Formula  Symmetry  Case  Method  Remark  Result
Heusler Cu2HfAl  Fm-3m  -  r²SCAN with spin–orbit coupling  not checked against measurements  ballistic-limit conductance per cross-sectional area, current crossing the (001) plane 0.589 ×10¹⁵ S/m²; ballistic-limit conductance per cross-sectional area, current crossing the (110) plane 0.629 ×10¹⁵ S/m²; ballistic-limit conductance per cross-sectional area, current crossing the (111) plane 0.673 ×10¹⁵ S/m²; direction-averaged specific Sharvin conductance 0.634 ×10¹⁵ S/m²
La2Rh2Cd  P4/mbm  r2SCAN-optimized geometry  r²SCAN with spin–orbit coupling  -  ballistic-limit conductance per cross-sectional area, current crossing the (001) plane 0.361 ×10¹⁵ S/m²; ballistic-limit conductance per cross-sectional area, current crossing the (100) plane 0.279 ×10¹⁵ S/m²; ballistic-limit conductance per cross-sectional area, current crossing the (110) plane 0.267 ×10¹⁵ S/m²; ballistic-limit conductance per cross-sectional area, current crossing the (101) plane 0.347 ×10¹⁵ S/m²; ballistic-limit conductance per cross-sectional area, current crossing the (111) plane 0.337 ×10¹⁵ S/m²
LiSr2Ge3  Fmmm  r²SCAN geometry, a < b < c setting  LAK  -  ballistic-limit conductance per cross-sectional area, current crossing the (001) plane 0.0693 ×10¹⁵ S/m²; ballistic-limit conductance per cross-sectional area, current crossing the (100) plane 0.105 ×10¹⁵ S/m²; ballistic-limit conductance per cross-sectional area, current crossing the (010) plane 0.0506 ×10¹⁵ S/m²; ballistic-limit conductance per cross-sectional area, current crossing the (110) plane 0.0833 ×10¹⁵ S/m²; ballistic-limit conductance per cross-sectional area, current crossing the (101) plane 0.0972 ×10¹⁵ S/m²; ballistic-limit conductance per cross-sectional area, current crossing the (011) plane 0.0647 ×10¹⁵ S/m²
L12 PdCu3  Pm-3m  -  LAK  not checked against measurements  ballistic-limit conductance per cross-sectional area, current crossing the (001) plane 0.887 ×10¹⁵ S/m²; ballistic-limit conductance per cross-sectional area, current crossing the (110) plane 0.959 ×10¹⁵ S/m²; ballistic-limit conductance per cross-sectional area, current crossing the (111) plane 0.929 ×10¹⁵ S/m²; direction-averaged specific Sharvin conductance 0.927 ×10¹⁵ S/m²
LiLaBi2  P4/nmm  r2SCAN structure  DFT-r2SCAN  without dispersion, so weakly bound layers or chains may lie too far apart  ballistic-limit conductance per cross-sectional area, current crossing the (001) plane 0.0898 ×10¹⁵ S/m²; ballistic-limit conductance per cross-sectional area, current crossing the (100) plane 0.352 ×10¹⁵ S/m²; ballistic-limit conductance per cross-sectional area, current crossing the (110) plane 0.309 ×10¹⁵ S/m²; ballistic-limit conductance per cross-sectional area, current crossing the (101) plane 0.329 ×10¹⁵ S/m²; ballistic-limit conductance per cross-sectional area, current crossing the (111) plane 0.299 ×10¹⁵ S/m²
C49-TiSi2  -  structure optimized with r2SCAN, axes chosen so that b > c > a  DFT-HSE06  -  ballistic-limit conductance per cross-sectional area, current crossing the (111) plane 0.366 ×10¹⁵ S/m²
r-TiAl2  -  r2SCAN-optimized geometry  DFT-HSE06  -  ballistic-limit conductance per cross-sectional area, current crossing the (001) plane 0.261 ×10¹⁵ S/m²; ballistic-limit conductance per cross-sectional area, current crossing the (100) plane 0.390 ×10¹⁵ S/m²; ballistic-limit conductance per cross-sectional area, current crossing the (110) plane 0.396 ×10¹⁵ S/m²; ballistic-limit conductance per cross-sectional area, current crossing the (101) plane 0.387 ×10¹⁵ S/m²; ballistic-limit conductance per cross-sectional area, current crossing the (111) plane 0.395 ×10¹⁵ S/m²
theta-TaN  -  r2SCAN-optimized geometry  DFT-r2SCAN  its Fermi surface is small, so slight doping could change this greatly  ballistic-limit conductance per cross-sectional area, current crossing the (0001) plane 0.0231 ×10¹⁵ S/m²; ballistic-limit conductance per cross-sectional area, current crossing the (10-10) plane 0.0347 ×10¹⁵ S/m²; ballistic-limit conductance per cross-sectional area, current crossing the (11-20) plane 0.0347 ×10¹⁵ S/m²; ballistic-limit conductance per cross-sectional area, current crossing the (10-11) plane 0.0304 ×10¹⁵ S/m²
9R Li  -  -  DFT-PBEsol  not checked against measurements  ballistic-limit conductance per cross-sectional area, current crossing the (0001) plane 0.803 ×10¹⁵ S/m²; ballistic-limit conductance per cross-sectional area, current crossing the (10-10) plane 0.776 ×10¹⁵ S/m²; ballistic-limit conductance per cross-sectional area, current crossing the (11-20) plane 0.801 ×10¹⁵ S/m²; ballistic-limit conductance per cross-sectional area, current crossing the (10-11) plane 0.776 ×10¹⁵ S/m²; direction-averaged specific Sharvin conductance 0.781 ×10¹⁵ S/m²
LaRu4Sb12  Im-3  r2SCAN structure  DFT-PBEsol  -  ballistic-limit conductance per cross-sectional area, current crossing the (001) plane 0.197 ×10¹⁵ S/m²; ballistic-limit conductance per cross-sectional area, current crossing the (110) plane 0.201 ×10¹⁵ S/m²; ballistic-limit conductance per cross-sectional area, current crossing the (111) plane 0.204 ×10¹⁵ S/m²
BaSi2  P6/mmm  r2SCAN-optimized geometry  LAK  the lattice has imaginary phonons at 295 K in one or more functionals  ballistic-limit conductance per cross-sectional area, current crossing the (0001) plane 0.313 ×10¹⁵ S/m²; ballistic-limit conductance per cross-sectional area, current crossing the (10-10) plane 0.681 ×10¹⁵ S/m²; ballistic-limit conductance per cross-sectional area, current crossing the (11-20) plane 0.685 ×10¹⁵ S/m²; ballistic-limit conductance per cross-sectional area, current crossing the (10-11) plane 0.587 ×10¹⁵ S/m²
D019 Al3Y  -  -  LAK  not checked against measurements  ballistic-limit conductance per cross-sectional area, current crossing the (0001) plane 0.564 ×10¹⁵ S/m²; ballistic-limit conductance per cross-sectional area, current crossing the (10-10) plane 0.316 ×10¹⁵ S/m²; ballistic-limit conductance per cross-sectional area, current crossing the (11-20) plane 0.325 ×10¹⁵ S/m²; ballistic-limit conductance per cross-sectional area, current crossing the (10-11) plane 0.487 ×10¹⁵ S/m²; direction-averaged specific Sharvin conductance 0.421 ×10¹⁵ S/m²
ScCu2  I4/mmm  r2SCAN structure  DFT-HSE06  -  ballistic-limit conductance per cross-sectional area, current crossing the (001) plane 0.472 ×10¹⁵ S/m²; ballistic-limit conductance per cross-sectional area, current crossing the (100) plane 0.517 ×10¹⁵ S/m²; ballistic-limit conductance per cross-sectional area, current crossing the (110) plane 0.561 ×10¹⁵ S/m²; ballistic-limit conductance per cross-sectional area, current crossing the (101) plane 0.526 ×10¹⁵ S/m²; ballistic-limit conductance per cross-sectional area, current crossing the (111) plane 0.556 ×10¹⁵ S/m²
YPt2B  P6222  r2SCAN structure  LAK  -  ballistic-limit conductance per cross-sectional area, current crossing the (0001) plane 0.144 ×10¹⁵ S/m²; ballistic-limit conductance per cross-sectional area, current crossing the (10-10) plane 0.0984 ×10¹⁵ S/m²; ballistic-limit conductance per cross-sectional area, current crossing the (11-20) plane 0.0979 ×10¹⁵ S/m²; ballistic-limit conductance per cross-sectional area, current crossing the (10-11) plane 0.116 ×10¹⁵ S/m²
A15 Mo3Ga  Pm-3n  r2SCAN-optimized geometry  DFT-r2SCAN  -  ballistic-limit conductance per cross-sectional area, current crossing the (001) plane 0.608 ×10¹⁵ S/m²; ballistic-limit conductance per cross-sectional area, current crossing the (110) plane 0.541 ×10¹⁵ S/m²; ballistic-limit conductance per cross-sectional area, current crossing the (111) plane 0.544 ×10¹⁵ S/m²
bcc V  -  -  RPBE  not checked against measurements  ballistic-limit conductance per cross-sectional area, current crossing the (001) plane 2.15 ×10¹⁵ S/m²; ballistic-limit conductance per cross-sectional area, current crossing the (110) plane 2.07 ×10¹⁵ S/m²; ballistic-limit conductance per cross-sectional area, current crossing the (111) plane 2.07 ×10¹⁵ S/m²; direction-averaged specific Sharvin conductance 2.09 ×10¹⁵ S/m²